Calculations on Au$_{5}$Y [F$\bar{4}$3m] with r2SCAN yield a volume of 19.5 Å³/atom. With PBEsol, we obtain for Be$_{2}$HgMg$_{2}$S$_{5}$ [I$\bar{4}$m2] (P = 1.5 GPa) (remark: without LO-TO splitting) a top optical phonon of 574 cm-1.